First-principles data

CoSi (space group #198), randomly distributed N interstitials, 6.2 defects per 100 lattice sites, initialized ferromagnetically by PBEsol -> root-mean-square displacement of atoms from their ideal lattice positions 0.18 Å, maximum principal strain relative to the perfect crystal at equal volume, in any cell, ±2 percentage points 1.1 %, average number of silicon atoms coordinating an interstitial 2.1, average number of cobalt atoms coordinating an interstitial 2.5
hydroxylated m-HfO₂(1̄11) surface (OH coverage: 2.3 nm⁻² terminal, 2.3 nm⁻² bridging), band of the Hf-O stretch of OH bonded to Hf (3 modes per cell), 1.3 nm² per periodic cell by r²SCAN+rVV10 -> average length of the stretching bonds 2.036 Å, Cartesian interatomic force constant along the bond 12.6 eV/Å²
α-SiO₂(0001) (quartz) with 9.7 geminal Si–OH groups per nm², surface Si atom (bonded to 3 O, and to S of the adsorbate; 1.0 Å below the adsorbate-free surface's top heavy atom) beside reacted atomic S (turned into HOS (with OH from the slab, on Si)), at a coverage of 0.70/nm² by r²SCAN+rVV10 (remark: other products may be lower) -> smallest bonded Si–O distance 1.62 Å, d_max(Si–O) 1.63 Å, Si(surface)-S(adsorbate) bond distance 2.12 Å
alpha-Si₃N₄, Gd substituting for Si, 6c site, 4-fold coordinated by nitrogen, average site–N distance 1.74 Å by HSE06 (remark: a charge may not be stable; an unsure finite-size correction; the carriers may be the host's own; the host's gap may be too narrow; not checked against measurements; 4f levels left out) -> (-3/-5) defect level above the top of the valence band 6.08 eV, (-3/-5) defect level below the bottom of the conduction band 0.05 eV